DFT results

Formula, System, Functional, Remark, Result
hydroxylated β-Ga2O3(010) with 5.8 terminal and 5.8 bridging OH/nm², "reaction OH* + aniline → NHPh* + H2O (surface group's replacement), periodic surface cell, 1.37 nm²", rev-vdW-DF2//r2SCAN+rVV10, not checked against measurements, "adsorption energy before reaction (negative if bound) -1.17 eV; reaction energy (from the separated reactants to the separated products) 0.20 eV; reaction energy (from the separated reactants to the separated products, at the best site found) 0.17 eV; reaction energy (from the separated reactants to the adsorbed products, before desorption) -0.21 eV; desorption energy of the gaseous product 0.41 eV"
"fluorinated wurtzite ZnO(10-10), with 11.9 F per nm²", "ligand transfer F* + AlCl(CH3)2 → Cl* + AlF(CH3)2, which hands Cl to a top Zn atom (originally bonded to 4 F and 1 O), 1.34 nm² cell", rev-vdW-DF2//r2SCAN+rVV10, "not checked against measurements; the surface is metastable, as it has a lower form", "adsorption energy before reaction (negative if bound) -1.69 eV; reaction energy (from the separated reactants to the separated products) -0.79 eV; reaction energy (from the separated reactants to the adsorbed products, before desorption) -2.19 eV; desorption energy of the gaseous product 1.40 eV"
otherwise hydrogen-terminated Si(110) surface, "reaction GeH4(g) → GeH3* + H* (dissociative adsorption) at two top atoms that surface each other across a trough (bare Si and bare Si), periodic surface cell, 1.25 nm²", rev-vdW-DF2//r2SCAN+rVV10, not checked against measurements, adsorption energy before reaction (negative if bound) -0.28 eV; reaction energy (from the separated reactants to the product) -2.47 eV
α-cristobalite SiO2(101) with 4.9 single silanols per nm², "reaction O-H* + Ru(EtCp)(dmpd) → O-Ru(dmpd)* + EtCpH (first ligand exchange; dmpd = 2,4-dimethylpentadienyl), 1.63 nm² cell", RPBE//r2SCAN+rVV10, not checked against measurements, "adsorption energy before reaction (negative if bound) 0.17 eV; reaction energy (from the separated reactants to the separated products) 1.56 eV; reaction energy (from the separated reactants to the separated products, at the best site found) 1.48 eV; reaction energy (from the separated reactants to the adsorbed products, before desorption) 1.45 eV; desorption energy of the gaseous product 0.11 eV"